| compound | space group | theory | remark | average electron effective mass [m0] |
|---|---|---|---|---|
| rhombohedral BaSn2O3 | R-3m | r2SCAN | - | 0.42 |
| K2Ce(BO3)2 | R-3m | r2SCAN | or more | 50.00 |
| Hg2InSe3I | C2/m | r2SCAN+rVV10 | - | 0.13 |
| hexagonal ordered BSe0.5S0.5 | P63mc | r2SCAN | - | 0.47 |
| trigonal GaTeI | P3m1 | r2SCAN+rVV10 | - | 0.18 |
| triclinic ordered SrGa1.25Al0.75O4 | P1 | r2SCAN | - | 0.41 |
| Mg3ZnO4 | I4/mmm | r2SCAN | - | 0.34 |
| Mg3SbI3 | Pm-3m | r2SCAN+rVV10 | - | 0.23 |
| CaMnSn | P4/nmm | r2SCAN+rVV10 | - | 0.63 |
| rhombohedral MgGe3Te4 | R3m | r2SCAN+rVV10 | - | 0.18 |
| chalcopyrite cadmium germanium phosphide | - | r2SCAN | - | 0.12 |
| orthorhombic ordered Hg0.5Zn0.5S | Pmc21 | r2SCAN+rVV10 | - | 0.13 |
| beta-silver bismuth selenide | - | r2SCAN | - | 0.19 |
| rhombohedral Li4ZnP2 | R3m | r2SCAN | - | 0.40 |
| cubic FeIn3O6 | Ia-3 | r2SCAN+U | - | 0.27 |
| ZnGeSbP | Cc | r2SCAN+rVV10 | - | 0.22 |
| orthorhombic Na2TlBO3 | Pmmn | r2SCAN | - | 0.67 |
| CaSb2O6 | P63/mcm | r2SCAN | - | 0.44 |
| orthorhombic LiCuHfS3 | Cmc21 | r2SCAN | - | 0.76 |
| tetragonal CsHgCl3 | I4/mmm | r2SCAN+rVV10 | - | 0.62 |
| trigonal AlGeSe | P-3m1 | r2SCAN | - | 0.36 |
| InGaSi2Te6 | R3 | r2SCAN+rVV10 | - | 0.39 |
| α-MnSe | Fm-3m | r2SCAN | - | 1.19 |
| rhombohedral thorium(IV) nitride | R-3m | r2SCAN | - | 0.96 |
| rhombohedral Tl2BaMo2O8 | R-3m | r2SCAN | - | 2.55 |
| orthorhombic Na3AgS2 | Ibam | r2SCAN+rVV10 | - | 0.43 |
| monoclinic AgHgPS4 | Pc | r2SCAN | - | 0.34 |
| tetragonal AuAlO2 | I-4m2 | r2SCAN | - | 0.83 |
| tetragonal SrInGaO4 | I-4 | r2SCAN | - | 0.38 |
| tetragonal indium(I) bromide | I41/amd | r2SCAN, without spin-orbit coupling | - | 0.27 |
| spinel CdAl2O4 | Fd-3m | r2SCAN | - | 0.34 |
| monoclinic cesium chromium triiodide | C2/c | r2SCAN+rVV10 | - | 2.93 |